1. CuNiLa2Ge2 (P-6m2, no. 187): r2SCAN meta-GGA formation energy -0.7 eV per atom
2. AlCdPS (R3m, no. 160): r2SCAN meta-GGA formation energy -0.8 eV per atom
3. Li2HOCl (P4mm, no. 99): rVV10 formation energy -1.8 eV per atom
4. potassium aluminate (Pna2_1, no. 33): optPBE-vdW formation energy -2.8 eV per atom; vs experiment: KAlO2 (Pbca): formation enthalpy -1141 kJ/mol (298 K)
5. InAl4Sb3As2 (R3m): r2SCAN+SOC (remark: doubtful: it includes the strain energy of another functional's geometry) formation energy -0.3 eV per atom
6. PtZrHfTe5S (Cm, no. 8): vdW-DF-cx (remark: doubtful: it includes the strain energy of another functional's geometry) formation energy -0.7 eV per atom
7. Hf2VC2 (R-3m): DFT (PBEsol) formation energy -0.6 eV per atom
8. Pt2MgSi (I4/mmm, no. 139): PET-OMat-S (machine-learned potential) formation energy -0.6 eV per atom
9. GaSc2P (Cmcm, no. 63): PET-OMat-S (machine-learned potential) formation energy -1.0 eV per atom
10. AcLi2BSe3S (Cm, no. 8): r2SCAN meta-GGA formation energy -1.4 eV per atom
11. ordered GaSe0.75S1.25 (P1, no. 1): DFT-LDA (remark: doubtful: it includes the strain energy of another functional's geometry) formation energy -0.5 eV per atom
12. Al2Cu2IrPtTi2 (P-4m2, no. 115): SCAN formation energy -0.9 eV per atom
13. AlPd2Sr (Pmmn, no. 59): DFT-LDA (remark: doubtful: it includes the strain energy of another functional's geometry) formation energy -0.7 eV per atom
14. Zn4RhCu (I4/mmm): HSE06 hybrid DFT formation energy -0.3 eV per atom
15. GaSc3O (Pmmm, no. 47): r2SCAN+D3(BJ)-ATM formation energy -1.6 eV per atom
16. Au4Ti (I4/m, no. 87): optB88-vdW formation energy -0.3 eV per atom
17. Al2CuPt (I-4m2, no. 119): DFT (PBEsol) formation energy -0.6 eV per atom
18. SrSnO3 (Cmcm): DFT-LDA (remark: doubtful: it includes the strain energy of another functional's geometry) formation energy -2.6 eV per atom
19. Fr2Ga2Bi2O (C2/m): r2SCAN meta-GGA formation energy -0.7 eV per atom
20. Ag3Ti (P6_3/mmc, no. 194): DFT-LDA (remark: doubtful: it includes the strain energy of another functional's geometry) formation energy 0.1 eV per atom
21. InGaAsSb (I212121): DFT (PBEsol) formation energy -0.1 eV per atom
22. Na4SeS (P4/mmm), 1 + 1 superlattice: PET-MAD-S 1.6+D3(BJ) (machine-learned potential) formation energy -1.3 eV per atom
23. LiNaSe (P4/nmm, no. 129): rMS-RPBEl formation energy -1.2 eV per atom
24. Y2Sr3O6 (I4/mmm, no. 139): r2SCAN meta-GGA formation energy -3.2 eV per atom
25. GaCu4Lu (Cmmm, no. 65): r2SCAN meta-GGA formation energy -0.3 eV per atom
26. Ag2Pt3Mg (P-3m1, no. 164): WC (remark: doubtful: it includes the strain energy of another functional's geometry) formation energy -0.2 eV per atom
27. Cd2Pb3SeTe4 (R-3m, no. 166): r2SCAN meta-GGA formation energy -0.5 eV per atom
28. Hg3Mg3Se2S4 (Cm, no. 8): DFT (PBEsol) formation energy -0.8 eV per atom
29. SnZn2Ti (P4/mmm, no. 123): r2SCAN-L formation energy -0.2 eV per atom
30. Rb2CsSbF6 (R3, no. 146): revTPSS (remark: doubtful: it includes the strain energy of another functional's geometry) formation energy -2.6 eV per atom
31. La3ZnCd (Cmcm): r2SCAN+SOC formation energy -0.3 eV per atom
32. titanium nitride (P6_3/mmc, no. 194): r2SCAN meta-GGA formation energy -1.9 eV per atom; vs experiment: TiN (cubic, Fm-3m): formation enthalpy -338 kJ/mol (298 K)